formula & case & functional & remark & distance between the attacked Ga and the leaving O [Å] & Ga–N distance (attacked atom to the molecule's N) [Å] & separation of the migrating hydrogen from the molecule-derived nitrogen [Å] & O···H distance (leaving atom to transferred atom) [Å] \\
\hline
amorphous InGaZnO4 & reaction Ga-O + NH3 → Ga-NH2 + H-O of one molecule with one Ga-O bond, at one 1.84 Å bond picked as typical, with the attacked Ga bonded to 4 O, and the leaving O to 2 Ga and 1 Zn at angles of 111° and 113° to the bond, in the product & r2SCAN+rVV10 & a learned potential made the glass; other bonds change too; the attacked bond doesn't fully break & 2.01 & 1.96 & 2.60 & 0.97 \\